{"compound": "gaseous LuMe3", "system": "name: trimethyllutetium", "method": "PBE0-D3(BJ)//ωB97X-D3(BJ)", "remark": "not checked against measurements", "ionization energy without geometry relaxation [eV]": 8.25, "adiabatic ionisation energy [eV]": 7.83, "VEA [eV]": 0.66, "adiabatic electron affinity EA_ad [eV]": 0.82, "first VDE of the corresponding monoanion [eV]": 0.86}